Simulation summary

We ran HSE06-D3(BJ)//r²SCAN+rVV10 on the reaction [C4H7O2]* + Ru(EtCp)2 → EtCp* + [C4H7O2]Ru(EtCp) (Ru(EtCp)2 = bis(ethylcyclopentadienyl)ruthenium) at a full inhibitor layer of butanoic acid (bound by nPrCOOH + OH* → C4H7O2* + H2O; 3.4 per nm²) on amorphous SiO2 with 4.1 OH per nm² (1.45 nm² cell) (remark: not checked against measurements; one patch of a glass that a learned potential made; the by-product is still bonded; the slab has a lower form) and found that its reaction energy (from the separated reactants to an intermediate that still holds the by-product) is 2.45 eV.